First-principles data

We ran r²SCAN+rVV10 on monolayer MoSSe (S side down) on Cd(10-10) and found that its vacuum level shift on adding the 2D layer is -0.218 eV.
When the Sr$_{0.5}$Pb$_{0.5}$Zr$_{0.75}$Sn$_{0.25}$O$_3$/Ca$_{0.5}$Pb$_{0.5}$HfO$_3$ heterojunction, (001) orientation, at the in-plane lattice constant of BaHf$_{0.75}$Ti$_{0.25}$O$_3$ is calculated with a dielectric-dependent hybrid with spin–orbit coupling, the VBO (Sr$_{0.5}$Pb$_{0.5}$Zr$_{0.75}$Sn$_{0.25}$O$_3$ − Ca$_{0.5}$Pb$_{0.5}$HfO$_3$) is -0.217 eV, the computed band gap E$_g$ of Sr$_{0.5}$Pb$_{0.5}$Zr$_{0.75}$Sn$_{0.25}$O$_3$ is 4.456 eV and the computed band gap E$_g$ of Ca$_{0.5}$Pb$_{0.5}$HfO$_3$ is 4.431 eV.
We ran HSE06 hybrid DFT on AgAlTe$_2$ (110) grown on CdZnTe$_2$ (112) [zincblende (110)], fit 2 (remark: not checked against measurements) and found that its VBO (AgAlTe$_2$ − CdZnTe$_2$) is -0.03 eV and its CBO (AgAlTe$_2$ − CdZnTe$_2$) is 0.40 eV.
We ran r²SCAN+rVV10 with HSE06 band edges on C2/c Cu6Sn5(001) on F-43m CdSe(110) (remark: this method failed a lab check: a barrier's change between two metals on one substrate) and found that its electron barrier height is 0.15 eV and its hole barrier height is 1.24 eV.